Calculated properties

Fe$_{2}$PtNi (Pmmm, No. 47), +0.8% (010) biaxial strain by PBEsol → net magnetic moment μ 1.60 Bohr magnetons per atom